First-principles data

Cd4Zn2S3Se3 in P3m1, #156 (+1.5% biaxial (0001) strain at constant perpendicular cell length) was studied in GGA-PBE, where its energy relative to the unstrained cell equals 3.396 meV/atom and its mean in-plane stress, positive in tension equals 1.618 GPa.
Within GGA-PBE, ordered Si0.5Ge0.5 in P-3m1, #164 (+2.4% (11-20) biaxial strain) is found to have an energy relative to the unstrained cell of 13.15 meV/atom and a mean in-plane stress, positive in tension of 3.880 GPa.
Within SCAN, InGaAsSb in Pmm2 (+0.75% biaxial strain in the (010) plane) is found to have an energy relative to the unstrained cell of 0.977 meV/atom and a mean in-plane stress, positive in tension of 0.808 GPa.
Within GGA-PBE, KB2C6 in Amm2, #38 (uniaxial strain ∥ [010]: +0.5%) (remark: doubtful) is found to have an energy relative to the unstrained cell of 0.194 meV/atom.